DFT results

Q: What does PET-OMat-S (machine-learned potential) give for hexagonal MgLu2N [P6_3/mmc]?
A: The elastic constant C44 is 18.40 GPa, the Poisson's ratio (Hill average) is 0.280, the longitudinal speed of sound in a polycrystal is 3.632 km/s, the transverse speed of sound in a polycrystal is 2.007 km/s and the elastic Debye temperature is 244.0 K.

Task: estimate the r2SCAN+D3(BJ) result for BiSbAs2 [R3m] (-1% uniaxial strain along [1-100]).
Answer: lowest optical phonon at the zone centre (negative if imaginary) 45.34 cm⁻¹

Q: What does GGA-PBEsol give for tetragonal LaPtIrP2 [I-4m2]?
A: The phonon-limited resistivity at 300 K is 95.7 μΩ cm.

Task: estimate the r²SCAN result for monoclinic In2SnBi2 [C2/m] (under biaxial strain of +1% in the (100) plane).
Answer: volume 29.9 Å³/atom

Q: What does r2SCAN+D3(BJ) give for monoclinic WTa2S2Se4 [Cm]?
A: The lowest optical phonon at the zone centre (negative if imaginary) is 73.21 cm⁻¹.

Task: estimate the GGA-PBEsol result for rhombohedral B2NP [R3m] (under biaxial strain of +3% in the (10-10) plane) (remark: without LO-TO splitting).
Answer: top optical phonon 910 cm-1

Task: estimate the HSE result for tetragonal CaRhSn5 [P4/mmm] (remark: without LO-TO splitting).
Answer: top optical phonon 183 cm-1

Task: estimate the r²SCAN result for tetragonal MoNi [P4/nmm] (using the TaNi cell parameters).
Answer: density of states within about 0.2 eV of the Fermi level 1.385 states/eV per atom and mean Fermi velocity 2.098 10⁵ m/s

Task: estimate the PET-OMat-S (machine-learned potential) result for tetragonal Nb2IrPt5 [I4/mmm] ([100] axis strained by -3%, remaining dimensions unchanged) (remark: without LO-TO splitting).
Answer: top optical phonon 194 cm-1

Q: What does GGA-PBEsol give for rhombohedral Sr2LaNbO6 [R-3]?
A: The calculated smallest direct gap is 3.555 eV.

Task: estimate the r²SCAN result for tetragonal Pt3Zn [I4/mmm] (remark: without LO-TO splitting).
Answer: top optical phonon 186 cm-1

Task: estimate the r2SCAN+D3(BJ) result for monoclinic As2Sb2SeSTe4 [P2/m].
Answer: volume 28.3 Å³/atom

Task: estimate the SCAN+rVV10 result for Mg2AlSn [I4/mmm].
Answer: density of states within about 0.2 eV of the Fermi level 0.382 states/eV per atom and mean Fermi velocity 12.63 10⁵ m/s

Q: What does rSCAN give for cubic Sc6In2O [Fm-3m]?
A: The energy of formation is -1.06 eV/atom.

Q: What does AM05 give for tetragonal Sn2PbSi [I-42d] ([110] axis strained by +2%, remaining dimensions unchanged)?
A: The calculated band gap is 0.00 eV.

Q: What does MACE-MPA-0 (machine-learned potential) give for hexagonal ScZn2 [P6/mmm]?
A: The elastic constant C44 is 41.84 GPa, the Poisson's ratio (Hill average) is 0.228, the longitudinal speed of sound in a polycrystal is 4.977 km/s, the transverse speed of sound in a polycrystal is 2.955 km/s and the elastic Debye temperature is 375.2 K.